Calculated properties

Compound  Space group  Case  Theory  Result
Y3AuO6  P-1  at 600 K  DFT-r2SCAN  phonon thermal conductivity 4.5 W/(m K); lattice thermal conductivity κ_pure of isotopically pure material 4.5 W/(m K); lattice thermal conductivity of a polycrystal with 100 nm grains 3.1 W/(m K); lattice contribution to the thermal diffusivity 1.6 mm²/s; CV/V 2.87 MJ/(m³ K); anharmonic phonon line width in % of frequency (heat-capacity-weighted average) 4.9
hexagonal InTi₂N  P6₃/mmc, #194  -  DFT-r2SCAN  orientation-averaged linear CTE (1000 K) 11.1 ×10⁻⁶ K⁻¹; orientation-averaged linear CTE (1300 K) 11.4 ×10⁻⁶ K⁻¹
ZnSnSbAs  R3m  at 600 K  r2SCAN+rVV10  phonon thermal conductivity 4.8 W/(m K); lattice thermal conductivity κ_pure of isotopically pure material 4.9 W/(m K); lattice thermal conductivity of a polycrystal with 100 nm grains 2.9 W/(m K); lattice contribution to the thermal diffusivity 3.3 mm²/s; CV/V 1.47 MJ/(m³ K); anharmonic phonon line width in % of frequency (heat-capacity-weighted average) 2.9
CaPb3  Pm-3m  -  PBEsol+SOC  Tc (μ* = 0.10) 0.38 K; Tc (μ* = 0.16) 0.00 K
chalcopyrite CuBS₂  -  electron carriers  r2SCAN+SOC  peak relaxation-time-normalized power factor at 300 K 11 ×10¹⁰ W/(m K² s); peak relaxation-time-normalized power factor at 600 K 34 ×10¹⁰ W/(m K² s); peak relaxation-time-normalized power factor at 900 K 59 ×10¹⁰ W/(m K² s)
tetragonal Fe₆GeSi  P4/mmm, #123  -  DFT-r2SCAN  1D u_rms(Fe) at 298 K 0.084 Å; 1D u_rms(Ge) at 298 K 0.082 Å; 1D u_rms(Si) at 298 K 0.099 Å
orthorhombic PrBO₃ (praseodymium borate)  Pnma, #62  -  DFT-r2SCAN  root-mean-square displacement of oxygen atoms along a at 298 K 0.096 Å; O rms displacement from equilibrium along b, ⟨u_b²⟩^(1/2), at 298 K 0.082 Å; u_rms of O along c at 298 K 0.083 Å
monoclinic PbSeO₃ (lead selenite)  P2₁/m, #11  electron carriers  r2SCAN+SOC  Seebeck coefficient (1e+18 cm⁻³ doping, 900 K) -630 uV/K; Seebeck coefficient (1e+19 cm⁻³ doping, 900 K) -433 uV/K; Seebeck coefficient (1e+20 cm⁻³ doping, 900 K) -246 uV/K; Seebeck coefficient (1e+21 cm⁻³ doping, 900 K) -121 uV/K